rhombohedral Mn3Co4 (space group #166) (-3% isotropic strain within the (0001) plane) was studied in r²SCAN, where its calculated E_gap equals 0.00 eV.
rhombohedral La2PbTiO6 (space group #148) was studied in r2SCAN0, where its calculated E_gap equals 4.00 eV.